rutile TiO2 (space group P42/mnm), -3% biaxial strain in the (001) plane | PBEsol | strain normal to the (001) plane 2.268 %
TiMoC (space group I4̄m2), -0.5% biaxial strain parallel to (001) | PBE | strain normal to the (001) plane 0.455 %
ZrCuInBi (space group P4/nmm), -2% biaxial strain in the (001) plane | PBE (remark: doubtful) | strain normal to the (001) plane 2.149 %
tetragonal perovskite PbTiO₃, -2% biaxial strain parallel to (001) | PBE | strain normal to the (001) plane 3.773 %